{"compound": "(11-20) ordered AlAs0.5Sb0.5 surface", "space_group": "R3m, no. 160", "system": "10.5 Å film", "method": "SCAN", "CBM depth below vacuum [eV]": 4.52}
{"compound": "ordered Hf0.75Ti0.25S2", "space_group": "P2/m, no. 10", "system": "2D slab, 1 layer", "method": "r2SCAN+D3(BJ)", "CBM depth below vacuum [eV]": 5.47}
{"compound": "S2Se4Sn3", "space_group": "Cm, no. 8", "system": "2D slab, 1 layer", "method": "optB88-vdW", "remark": "doubtful", "CBM depth below vacuum [eV]": 5.32}
{"compound": "MgZnTe2", "space_group": "P3m1", "system": "(11-20) surface, 6.7 Å film", "method": "HSE06@PBE", "CBM depth below vacuum [eV]": 3.05}
{"compound": "(11-20) wurtzite CdSe surface", "space_group": "P6_3mc, no. 186", "system": "8.6 Å film", "method": "BLYP+D3(BJ)", "CBM depth below vacuum [eV]": 4.08, "experiment": "CdSe (hexagonal, P63mc): electron affinity 4.95 eV"}
{"compound": "(11-20) AlBN2 surface", "space_group": "P3m1, no. 156", "system": "7.1 Å film", "method": "PBEsol", "CBM depth below vacuum [eV]": 2.91}
{"compound": "(110) LaNaO2 surface", "space_group": "I4_1/amd, no. 141", "system": "6.8 Å film", "method": "HSEsol", "CBM depth below vacuum [eV]": 1.48}
{"compound": "K2S", "space_group": "Fm-3m", "system": "(111) surface, 8.6 Å film", "method": "PBE", "CBM depth below vacuum [eV]": 1.19}
{"compound": "InGaSSe", "space_group": "P3m1", "system": "sheet, 4 layers", "method": "LDA", "CBM depth below vacuum [eV]": 5.11}
{"compound": "Ag4GeCS6", "space_group": "Cm", "system": "(010) surface, 5.9 Å film", "method": "PBE", "CBM depth below vacuum [eV]": 4.60}
{"compound": "S2W", "system": "V_W^{0} center in a sheet, 36-atom cell", "method": "HSE06", "CBM depth below vacuum [eV]": 5.23}
{"compound": "rhombohedral Bi2Se3", "space_group": "R-3m, no. 166", "system": "2D slab, 1 layer", "method": "HSE06@PBE", "CBM depth below vacuum [eV]": 4.84}